trigonal TiSnS<sub>3</sub>Se (P3m1) by PBE+D3(BJ) => volume per atom 21.2 A^3/atom
HfPtS4 (P2/m), +0.75% biaxial strain in the (100) plane by r²SCAN+D3(BJ) => volume per atom 20.7 A^3/atom
tetragonal Pb<sub>3</sub>ZrNb<sub>2</sub>O<sub>9</sub> (lead zirconium niobium oxide) (P4mm) by DFT-PBEsol => volume per atom 13.6 A^3/atom
A15 V<sub>3</sub>Ga by SevenNet-l3i5 (machine-learned potential) => volume per atom 13.7 A^3/atom